Computed values

With EAM (force field), we obtain for the (112̄0) surface plane of trigonal Pt₂PdNi₃ (#156) (8.0 Å film) a surface formation energy of 2.13 J/m2.
With HSE06 hybrid DFT, we obtain for the (100) surface of In5Sn6 (C2/m) (9.1 Å film) (remark: doubtful: it includes the strain energy of another functional's geometry) a surface formation energy of 0.37 J/m2.